Computed values

According to r2SCAN meta-GGA, the Σ3 (111) symmetric tilt grain boundary about the [1-10] axis in CsCl-type NiAl, with Ag substituting for Al (7.04 solute atoms per nm²) has a shortest Ag–Ni interatomic distance of 2.65 Å, a shortest Ag–Al interatomic distance of 2.93 Å, an Ag solute Bader net charge of -0.29 e and a Δδn (normal expansion, relative to clean GB) of 0.13 Å.